RPBE gives Mo on Ag's site in Ag in Fm-3m a Mo defect site moment along the supercell's total magnetic moment of 2.81 Bohr magnetons.